DFT results

LaIr3Ni2 [P6/mmm], Fe substituting for Ni, 1 in 12 by r2SCAN+rVV10 => substitutional energy 0.29 eV
barium ruthenium oxide (Ba₄Ru₃O₁₀) [Cmce, no. 64], point defect Fe(Ru) (site 1 of 2), 1/6 substitution by PBEsol (remark: doubtful) => substitutional energy -1.02 eV
MgSeO₄ [Pnma, no. 62], point defect Br(O) (site 3 of 3), 1/32 substitution by r2SCAN+D4 => substitutional energy 3.60 eV
Ir₂Ga₉ intermetallic [Pc, no. 7], point defect Zn(Ga) (site 4 of 9), 1/36 substitution by HSE06 (remark: doubtful: it includes the strain energy of another functional's geometry) => substitutional energy 0.18 eV